DFT results

Within DFT (r2SCAN), a Mg_Ga-V_Ga pair in gallium arsenide GaAs (charge -2, atom: As with 3 Ga at 2.41 to 2.43 Å, 2.3 Å from the defect) is found to have an As Bader charge q (ground state) of -0.57 e and a Δq_Bader(As) relative to the pristine bulk of 0.10 e.